BaNd2CoO5 (Immm) / r²SCAN+U / OH adsorption free energy: 0.08 eV / OER overpotential: 0.58 V / ΔG_O* − ΔG_OH*: 1.81 eV / absolute deviation of the OH* → O* reaction free energy from 1.6 eV: 0.21 eV
Sr2CuZn2 (C2/m) / r²SCAN+rVV10 / degree of elongation of the equilibrium particle shape: 1.12 / Wulff shape flatness: 1.07 / largest {hkl} Wulff area fraction: 18 % / average surface energy of the equilibrium crystal shape: 0.708 J m-2 / 5 nm particle formation energy: 0.010 eV/atom / sphericity of the Wulff shape: 0.93